LiPd₂Sn [Fm-3m, No. 225], Cu atom occupying a Pd lattice site (CuPd), 1 in 16 by BLYP => density of electronic states g(E) within roughly 0.4 eV on either side of the Fermi level 0.371 states/eV per atom